Simulation summary

Task: estimate the CCSD(T)//ωB97X-D3(BJ) result for gaseous CrF5 (name: chromium pentafluoride) (remark: not checked against measurements; a large triples correction; this method's vertical and adiabatic electronic energies are in an impossible order, so at least one is poor).
Answer: IP_vert 12.35 eV

Task: estimate the r2SCAN-D4//ωB97X-D3(BJ) result for gaseous Co(acac)3 (name: tris(acetylacetonato)cobalt) (remark: not checked against measurements; this method's vertical and adiabatic electronic energies are in an impossible order, so at least one is poor).
Answer: IP_vert 7.03 eV and adiabatic ionization energy (AIE) 7.14 eV